Simulation summary

Y3PO3 (space group C2/m) by r2SCAN → electrons per atom (filled shells, Y 4d) 1.4, band centre from the valence band top (filled shells, Y 4d) -4.42 eV, electrons per atom (filled shells, P 3p) 4.2, band centre from the valence band top (filled shells, P 3p) -1.89 eV, electrons per atom (filled shells, O 2p) 4.9, band centre from the valence band top (filled shells, O 2p) -4.72 eV
Y2Fe2RhIr2B4 (space group Fmmm) by r2SCAN → electrons per atom (filled shells, Y 4d) 1.9, band centre from the Fermi level (filled shells, Y 4d) -3.01 eV, electrons per atom (filled shells, Fe 3d) 6.9, band centre from the Fermi level (filled shells, Fe 3d) -1.88 eV, electrons per atom (filled shells, Rh 4d) 8.2, band centre from the Fermi level (filled shells, Rh 4d) -3.14 eV